We ran ωB97M-V/SMD//B3LYP-D4 on the intermediate in the aqueous cleavage of the Nb-N bond of NbO(OH)2-NHNbO(OH)2 (a cluster model of the oxidised surface of a nitride of Nb) by HF with H3O⁺ (3 further explicit waters, etchant at 1 mol/L, its parts already together, a path on which the metal first binds the new group; at this point: with the bond whole and a new group other than water on the metal) and found that its Nb–N(leaving group) Wiberg bond index is 0.50, its IAO atomic charge at the Nb centre is 1.85 e, its IAO partial charge of the leaving nitrogen atom is -0.94 e and its Wiberg bond order (WBO) of the new niobium–fluorine bond is 0.67.